Calculated properties

Crystal	Symmetry	Functional	Heat of formation [eV per atom]
cubic YbNi₄Au	F4̄3m	MACE-MPA-0 (machine-learned potential)	-0.29
trigonal Hf₄Se₃S₅	P3m1	HSE06+D3(BJ)	-1.75
rhombohedral RbK₄AuP₂	R3̄m	MACE-MPA-0+D3(BJ) (machine-learned potential)	-0.40
BaSrAg2Ge6	Amm2	optB88-vdW	-0.30